First-principles data

When a surface Ti atom (bonded to H and 8 Si, and to C and Zn of the adsorbate; 0.1 Å above the adsorbate-free surface's top heavy atom; one of 2 alike) beside intact adsorbed ZnMe2 on bare C54-phase TiSi2(001) (coverage 0.64 per nm²) is calculated with RPBE ΔSCF on r²SCAN+rVV10 geometries (remark: its lab check passed, but had no case like this; the thin slab distorts; the surface is metastable, as it has a lower form), the core-level Ti 2p3/2 binding-energy shift (relative to the substrate's own line) is 0.67 eV. We ran HSE06 on F on O's site next to F on O's site in ZrSiO4 (I41/amd) (charge +1, spin 1/2, about C2 symmetry, nucleus: O with 1 Si at 1.61 Å and 2 Zr at 2.14 to 2.20 Å, 2.14 Å from the atom with the most spin, mean of 2 alike) (remark: this charge is never the stable one) and found that its principal ¹⁷O hyperfine value (smallest in size) is 0.15 MHz, its principal ¹⁷O hyperfine value (middle in size) is 9.01 MHz, its principal ¹⁷O hyperfine value (largest in size) is 9.33 MHz and its core-polarization part of the isotropic ¹⁷O hyperfine coupling is 1.47 MHz.